Formula & Theory & Remark & Result \\
\hline
SiICH2CHCH2(a) → SiCH2CHCH2(a) + I(a) on the Si-terminated (111) face of NiSi2 & rev-vdW-DF2 & - & Si-I distance in the transition state (breaking bond) 3.06 Å; magnitude of the transition state's imaginary frequency (rigid slab) 52 cm-1; net Bader charge on the adsorbate in the transition state -1.16 e; zero-point correction to the forward barrier -0.01 eV \\
splitting of chemisorbed SiFI into adsorbed SiF and an iodine adatom on Si-terminated C54-type TiSi2(111) & rev-vdW-DF2 & the saddle has no imaginary mode on a rigid slab & Si-I distance in the transition state (breaking bond) 2.82 Å; net Bader charge on the adsorbate in the transition state -0.45 e; zero-point correction to the forward barrier -0.01 eV \\